First-principles data

ScInO3 (R-3), (0001) surface, 14.2 Å film | HSE | calculated minimum direct energy gap: 4.663 eV
Sb2SeSTe (P2/m) | DFT-LDA | calculated minimum direct energy gap: 0.371 eV
TiSnO4 (Cmmm) | HSE | calculated minimum direct energy gap: 3.200 eV
SnSSe (No. 8) | PBE+D3(BJ) | calculated minimum direct energy gap: 0.842 eV
rock-salt NaBr (Fm-3m), (110) surface, 4.2 Å film | HSE06@PBE | calculated minimum direct energy gap: 4.999 eV; vs expt.: bulk NaBr (rock-salt, Fm-3m): band gap = 7.5 eV (approximate)
CdZn₂Se₃ (010) (No. 44), film thickness 6.2 Å | GGA-PBE | calculated minimum direct energy gap: 1.687 eV
Ge₃Si (101̄0) (No. 186), 13.6-Å-thick slab passivated with hydrogen | HSE06@PBE | calculated minimum direct energy gap: 1.337 eV
LaYO3 (P3m1), (11-20) surface, 5.7 Å film | GGA-PBEsol | calculated minimum direct energy gap: 2.801 eV
CaHfO₂Te (100) (No. 107), film thickness 3.8 Å | HSEsol | calculated minimum direct energy gap: 2.420 eV
Pb₅S₂Se₃ (110) (No. 12), film thickness 12.3 Å | GGA-PBE | calculated minimum direct energy gap: 0.932 eV
gallium monosulfide (GaS) (No. 160) | PBE+D3(BJ) | calculated minimum direct energy gap: 1.632 eV; vs expt.: GaS (P63/mmc): smallest direct gap = 2.83 eV (single crystal, 298 K, peak position, possibly excitonic, reflection peak)
GaAl₄As₅ (100) (No. 44), film thickness 6.0 Å | GGA-PBEsol | calculated minimum direct energy gap: 0.511 eV